Simulation summary

LDA run on PtZrGe (space group F-43m), at 6 GPa finished: theoretical smallest valence-to-conduction band gap at the same k-point = 1.882 eV
PBEsol run on WGeC2 (space group P3m1) finished: ΔE_f = 0.59 eV/atom